DFT results

tetragonal double perovskite Ba₂HoTaO₆ / r2SCAN / crystallographic density D_x 7.94 g/cm³ / energy above the convex hull of competing phases -89 meV/atom
Ge2TeSe (R3m) / r2SCAN+rVV10 / crystallographic density D_x 5.84 g/cm³ / energy above the convex hull of competing phases 53 meV/atom / cohesion energy 3.43 eV atom⁻¹
Li8BaCd (R-3m) / r2SCAN / enthalpy of formation -0.03 eV atom⁻¹
Ta6AuIn (Pm-3) / r2SCAN / crystallographic density D_x 16.01 g/cm³ / energy above the convex hull of competing phases 115 meV/atom / cohesion energy 6.68 eV atom⁻¹ / DOS(E_F) 1.31 per eV per atom
tetragonal PdAuAl₄ (#141) / r2SCAN / crystallographic density D_x 6.45 g/cm³ / energy above the convex hull of competing phases 14 meV/atom / cohesion energy 4.21 eV atom⁻¹ / DOS(E_F) 0.34 per eV per atom
orthorhombic CaSn (#65), wavelength: 555, thickness: 10 / PBEsol / color coordinate b* 4 / chroma √(a*² + b*²) 5 / solar absorption efficiency of a flat surface 40 % / T_vis (daylight, 10 nm thick film) 31 % / width of the hyperbolic energy window 0.21 eV / reflectance contrast between polarisations at 555 nm 11 points
Ni3Ti-type TiPt₃ / PBEsol, Reuss's bound at 300 K / Reuss-averaged bulk modulus at room temperature (PBEsol) 256.1 GPa
hexagonal AuIn (#194) / r2SCAN / average volume per atom 22.4 Å³ per atom
hexagonal VAlB₄ (#191) / r2SCAN / computed band gap E_g 0.00 eV
rhombohedral CaSnN₂ (#166) / HSE06 / enthalpy of formation -0.42 eV atom⁻¹
hexagonal HgIn₂TaSe₂ (#187) / r2SCAN+rVV10 / enthalpy of formation -0.49 eV atom⁻¹
tetragonal Tc₂AlSi₂ (#139) / r2SCAN with the coupling to phonons / electronic heat capacity coefficient γ_el (r2SCAN functional) 15.68 mJ/(mol K²)
orthorhombic Ca₂Si / a calculation of effective masses (r2SCAN on HSE06's structure, without spin-orbit coupling) / lowest hole effective mass in any crystal direction 0.24 m₀ / effective hole mass m_h* along the direction of largest mass 2.03 m₀ / vertical energy spacing from the valence band edge to the next band below 0.39 eV / smallest vertical gap to the next band up among states near the conduction band edge 0.63 eV / smallest energy separation to the next band among states near the valence band maximum 0.29 eV / average effective mass of the heavier carrier (r2SCAN) 0.57 m₀
tetragonal NaZn₂Bi₂ (#139) / r2SCAN+rVV10 / average volume per atom 26.1 Å³ per atom
KLi5Se3 (P3m1) / r2SCAN+rVV10 / enthalpy of formation -1.34 eV atom⁻¹
tetragonal Li₂Hg₂S₃ (#119) / HSE06 / total magnetic moment per atom 0.00 μB per atom
Bi2HgO4 (C2/m) / HSE06 / computed lowest direct bandgap 3.39 eV
CsZnAuCl4 (C2) / r2SCAN+rVV10 / enthalpy of formation -1.36 eV atom⁻¹
YNi2SiP (I4mm) / r2SCAN / e-ph-limited resistivity at room temperature, minimised over current direction 8.99 μΩ·cm / electrical resistivity anisotropy ratio (max/min) 2.00 / phonon contribution to the resistivity at 77 K (Ziman formula, r2SCAN meta-GGA) 1.64 μΩ·cm / temperature coefficient of the phonon-limited resistivity at room temperature in r2SCAN 0.386 % per K / τ_Drude (300 K, r2SCAN) 16.9 fs / intraband plasma energy at the r2SCAN level 4.63 eV
cubic NaBaGaH₆ (#216) / r2SCAN / computed band gap E_g 1.64 eV
TaPdAu2 (Pmmn) / r2SCAN / crystallographic density D_x 17.11 g/cm³ / energy above the convex hull of competing phases 41 meV/atom / cohesion energy 4.89 eV atom⁻¹ / DOS(E_F) 0.53 per eV per atom
NaLiHg2Bi2 (P-4m2) / PET-OMAD, Reuss's bound at 300 K, on a structure that the potential relaxed and DFT didn't / bulk modulus in the Reuss approximation at room temperature computed with a machine-learned force field 39.4 GPa
KBe2Br3Cl2 (C2) / r2SCAN, of the electrons alone / Δn 0.014 / refractive index n 1.694
A15 Mo3Si (Pm-3n) / r2SCAN / width of the hyperbolic energy window 0.00 eV / chroma √(a*² + b*²) 1 / L* value 81 / a* 0.00 / color coordinate b* -1 / smallest principal plasma frequency ħω_p 5.86 eV